Calculated properties

rhombohedral Cu₇Al₆ (R-3m), (10-11) surface plane, film thickness 8.3 Å / SOGGA (remark: doubtful: it includes the strain energy of another functional's geometry) / surface energy per unit area 1.55 J/m²
tetragonal Sc₂InN₃ (P4/nmm), (100) surface plane, film thickness 6.4 Å / MS-B86bl (remark: doubtful: it includes the strain energy of another functional's geometry) / surface energy per unit area 2.15 J/m²
orthorhombic Ba₂AuSe (Cmcm), (100) surface plane, film thickness 11.3 Å / r2SCAN meta-GGA / surface energy per unit area 0.61 J/m²
orthorhombic NbWMo₄ (Cmm2), (100) surface plane, film thickness 9.5 Å / r²SCAN+SOC (remark: doubtful: it includes the strain energy of another functional's geometry) / surface energy per unit area 3.50 J/m²
W5Mo3 (P4/mmm), (110) surface, 4.4 Å film / PET-OMat-S (machine-learned potential) / surface energy per unit area 2.89 J/m²
cubic elemental iron (Fe) (Fm-3m), (111) surface plane, film thickness 11.8 Å / MEAM (force field) / surface energy per unit area 2.09 J/m²; vs expt.: Fe (δ, Im-3m): mean surface energy = 2.08 J/m² (polycrystal)
orthorhombic In₄HgSe₃ (Pmn2₁), (110) surface plane, film thickness 12.0 Å / HSE06 hybrid DFT (remark: doubtful: it includes the strain energy of another functional's geometry) / surface energy per unit area 0.30 J/m²
orthorhombic HgZn₂SSe₂ (Imm2), (010) surface plane, film thickness 6.1 Å / HSE06 hybrid DFT / surface energy per unit area 0.34 J/m²